Simulation summary

compound	space group	functional	result
intermetallic TiVW₁₄	Cmmm, orthorhombic	r2SCAN meta-GGA	imaginary part of the dielectric constant due to interband transitions at 0.5 eV 43; imaginary part of the dielectric constant due to interband transitions at 0.75 eV 34; imaginary part of the dielectric constant due to interband transitions at 1 eV 35; imaginary part of the dielectric constant due to interband transitions at 1.25 eV 36; imaginary part of the dielectric constant due to interband transitions at 1.5 eV 32; imaginary part of the dielectric constant due to interband transitions at 2 eV 25
Ba₂Ru₂As₂N	C2/m, monoclinic	r2SCAN meta-GGA	imaginary part of the dielectric constant due to interband transitions at 3 eV 10; imaginary part of the dielectric constant due to interband transitions at 5 eV 5.4
Cu2Au4GaSb	R-3m	r2SCAN meta-GGA	imaginary part of the dielectric constant due to interband transitions at 0.5 eV 68; imaginary part of the dielectric constant due to interband transitions at 0.75 eV 81; imaginary part of the dielectric constant due to interband transitions at 1 eV 68; imaginary part of the dielectric constant due to interband transitions at 1.25 eV 38; imaginary part of the dielectric constant due to interband transitions at 1.5 eV 29; imaginary part of the dielectric constant due to interband transitions at 2 eV 18
BaMg2ZnSi	I4mm	r2SCAN meta-GGA	imaginary part of the dielectric constant due to interband transitions at 0.5 eV 15; imaginary part of the dielectric constant due to interband transitions at 0.75 eV 13; imaginary part of the dielectric constant due to interband transitions at 1 eV 7.9; imaginary part of the dielectric constant due to interband transitions at 1.25 eV 14; imaginary part of the dielectric constant due to interband transitions at 1.5 eV 24; imaginary part of the dielectric constant due to interband transitions at 2 eV 22
zirconium rhodium tin antimonide (Zr₁₀RhSnSb₄)	I422, tetragonal	r2SCAN meta-GGA	imaginary part of the dielectric constant due to interband transitions at 0.5 eV 70; imaginary part of the dielectric constant due to interband transitions at 0.75 eV 58; imaginary part of the dielectric constant due to interband transitions at 1 eV 42; imaginary part of the dielectric constant due to interband transitions at 1.25 eV 31; imaginary part of the dielectric constant due to interband transitions at 1.5 eV 24; imaginary part of the dielectric constant due to interband transitions at 2 eV 14
intermetallic SrPdIn₂	Cmcm, orthorhombic	r2SCAN meta-GGA	imaginary part of the dielectric constant due to interband transitions at 0.5 eV 37; imaginary part of the dielectric constant due to interband transitions at 0.75 eV 32; imaginary part of the dielectric constant due to interband transitions at 1 eV 32; imaginary part of the dielectric constant due to interband transitions at 1.25 eV 28; imaginary part of the dielectric constant due to interband transitions at 1.5 eV 18; imaginary part of the dielectric constant due to interband transitions at 2 eV 14
intermetallic Sr₂CaPt₉	R-3m, rhombohedral	r2SCAN meta-GGA	imaginary part of the dielectric constant due to interband transitions at 3 eV 10; imaginary part of the dielectric constant due to interband transitions at 5 eV 5.3
intermetallic Ba₂Au₄ZnSn₃	P-4m2, tetragonal	r2SCAN meta-GGA	imaginary part of the dielectric constant due to interband transitions at 0.5 eV 37; imaginary part of the dielectric constant due to interband transitions at 0.75 eV 28; imaginary part of the dielectric constant due to interband transitions at 1 eV 30; imaginary part of the dielectric constant due to interband transitions at 1.25 eV 22; imaginary part of the dielectric constant due to interband transitions at 1.5 eV 19; imaginary part of the dielectric constant due to interband transitions at 2 eV 18
intermetallic Mg₄RhSn₂	Cmmm, orthorhombic	r2SCAN meta-GGA	imaginary part of the dielectric constant due to interband transitions at 3 eV 16; imaginary part of the dielectric constant due to interband transitions at 5 eV 7.2
intermetallic ZrZn₂Ga	P4/mmm, tetragonal	r2SCAN meta-GGA	imaginary part of the dielectric constant due to interband transitions at 0.5 eV 19; imaginary part of the dielectric constant due to interband transitions at 0.75 eV 19; imaginary part of the dielectric constant due to interband transitions at 1 eV 19; imaginary part of the dielectric constant due to interband transitions at 1.25 eV 18; imaginary part of the dielectric constant due to interband transitions at 1.5 eV 15; imaginary part of the dielectric constant due to interband transitions at 2 eV 12
strontium cobalt scandium oxide (Sr₂CoScO₆)	C2/m, monoclinic	r2SCAN+U	imaginary part of the dielectric constant due to interband transitions at 3 eV 3.2; imaginary part of the dielectric constant due to interband transitions at 5 eV 2.8
intermetallic GdMg₂	Fd-3m, cubic	r2SCAN meta-GGA	imaginary part of the dielectric constant due to interband transitions at 3 eV 10; imaginary part of the dielectric constant due to interband transitions at 5 eV 6.8